Simulation summary

* orthorhombic La2Ti2O7 (space group Cmc21, No. 36): r2SCAN, with faces that a learned potential relaxed and DFT didn't 5 nm particle formation energy from slabs optimized with a machine learning potential rather than DFT -3.503 eV/atom
* Au2ZrAl (space group Fm-3m), face: (1 1 1): r2SCAN, with faces that a learned potential relaxed and DFT didn't 5 nm particle formation energy from slabs optimized with a machine learning potential rather than DFT -0.350 eV/atom